Calculated properties

Measurements on undoped AgAlTe2 (chalcopyrite, I-42d) find a band gap of 2.27 eV (direct). B3PW91 predicts that iron replacing aluminum (Fe_Al) in chalcopyrite AgAlTe2 (doped with 10% iron) has a calculated largest eigenvalue gap in the neighborhood of the Fermi level of 1.700 eV, a calculated occupied-unoccupied gap of 1.700 eV, a M_tot per cell of 5 μB and a maximum local spin moment of 3.615 μB.
r²SCAN+SOC gives the neutral carbon interstitial (C_i) in Cu6 Pt1 in No. 139 (35-atom supercell, Pt-rich conditions) (remark: doubtful: it includes the strain energy of another functional's geometry) an E_f of 2.01 eV.
r²SCAN+rVV10 gives nickel replacing cobalt (Ni_Co) in Co1 Mn1 V6 in No. 123 (site fraction 1/4) a substitution energy E_sub of 0.18 eV.
PBEsol predicts that In1 Mg1 Sr3 in No. 63 has a lowest ω_opt(Γ) (< 0 if imaginary) of 33.48 1/cm.